Computed values

With PBEsol, we obtain for Co solute diffusion along the fcc-Cu Σ7 (321)/[1̄11] symmetric tilt GB (remark: the same calculation in r2SCAN missed its lab check) an activation energy including any defect formation (along [-111]) of 1.26 eV, an activation energy including any defect formation (along [1-45]) of 1.26 eV, an activation energy in the easiest direction minus the bulk's of -1.10 eV and an activation energy in the easiest direction minus the bulk's, plus the segregation energy of -1.10 eV.

With HSE06, we obtain for a complex of calcium on the gallium site and a gallium-site vacancy (Ca_Ga–V_Ga) in beta-Ga₂O₃ (in its lowest form at each charge) (remark: the supercell may bias an open shell's anisotropy; not checked against measurements) a lowest principal value of the elastic dipole (positive if it expands the crystal) (charge -1, Fermi level at the valence band top) of 2.6 eV, a middle principal value of the elastic dipole (positive if it expands the crystal) (charge -1, Fermi level at the valence band top) of 16.2 eV and a highest principal value of the elastic dipole (positive if it expands the crystal) (charge -1, Fermi level at the valence band top) of 19.6 eV.